Calculated properties

Formula  Space group  Case  Theory  Remark  ⁶⁹Ga quadrupole coupling constant [MHz]  net unpaired spin inside the atomic Voronoi polyhedron [electrons]
monoclinic gallium sesquioxide  -  missing O atom adjacent to an In atom occupying a Ga lattice site (VO–InGa), charge +1, spin 1/2, on the Ga site with 4 O at a mean 1.84 Å and the O site with 3 Ga at a mean 1.91 Å, about Cs symmetry, nucleus: Ga with 4 O at 1.82 to 1.92 Å, 5.6 Å from the atom with the most spin  DD-PBE0 on HSE06 geometries  this charge is never the stable one  24.2  0.003
wurtzite GaN  P63mc  Nb on Ga's site, charge +1, spin 1/2, about C1 symmetry, nucleus: Ga with 4 N at 1.92 to 1.97 Å, 3.24 Å from the atom with the most spin  DD-PBE0 on HSE06 geometries  -  13.2  0.009